DFT results

| crystal | space group | system | functional | remark | lattice contribution to the c-axis thermal conductivity at 300 K [W m⁻¹ K⁻¹] |
|---|---|---|---|---|---|
| trigonal Mg3Cd2ZnS6 | P3m1 | - | r2SCAN | doubtful | 4.164 |
| trigonal CdHgSe2 | P3m1 | 2 + 2 superlattice | r2SCAN | doubtful: two programs disagree under PBEsol | 0.717 |